* tetragonal N₄Rb₂TiW in I4̄, (001) in-plane biaxial strain of +2%, no out-of-plane cell relaxation: SCAN+rVV10 mh* (harmonic average over directions) 0.682 m₀
* Zn3MnO4 in Pmmm: HISS (remark: doubtful) mh* (harmonic average over directions) 0.888 m₀
* cubic N₂Si in Pa3̄, ε_biax = -2.4% in the (001) plane: mBJ (remark: doubtful) mh* (harmonic average over directions) 0.727 m₀
* cubic F₆MnTi in Fm3̄m, ε_biax = -1.5% in the (111) plane: DFT (r2SCAN) (remark: doubtful) mh* (harmonic average over directions) 1.396 m₀
* triclinic C₃₄H₂₀F₄O₂ in P1̄, under 6 GPa pressure: HISS (remark: doubtful) mh* (harmonic average over directions) 1.197 m₀
* rhombohedral CsI₃ in R3̄m: HLE17 (remark: doubtful) mh* (harmonic average over directions) 2.332 m₀
* tetragonal S₂Si, under 1.5 GPa pressure: DFT (r2SCAN) mh* (harmonic average over directions) 1.043 m₀
* red lead (O₄Pb₃), (100) in-plane biaxial strain of +2%, no out-of-plane cell relaxation: DFT-PBEsol (remark: doubtful) mh* (harmonic average over directions) 1.163 m₀
* monoclinic AuGaSTe in Cc: AM05 mh* (harmonic average over directions) 0.604 m₀
* tetragonal Al₄Sb₂SeSn in I4̄2m: DFT-PBEsol mh* (harmonic average over directions) 0.220 m₀, Hill shear modulus 26.75 GPa, E_Hill 68.46 GPa, elastic stiffness constant C11 75.87 GPa, elastic stiffness constant C12 41.06 GPa
* monoclinic BrClGe in C2/m, under 6 GPa pressure: r²SCAN+rVV10 mh* (harmonic average over directions) 0.769 m₀
* Na2SnTe3 in Cmc21: DFT (r2SCAN) mh* (harmonic average over directions) 0.447 m₀
* BaHfSb2O8 in C2/m: LMBJ (remark: doubtful) mh* (harmonic average over directions) 6.121 m₀
* rhombohedral AlGaIn₂P₄ in R3m: DFT (r2SCAN) mh* (harmonic average over directions) 0.254 m₀
* BiMoN3 in Ama2, +2% uniaxial strain along [100]: SCAN mh* (harmonic average over directions) 0.472 m₀
* trigonal AlInS₆Si₂ in P312: mBJ mh* (harmonic average over directions) 2.501 m₀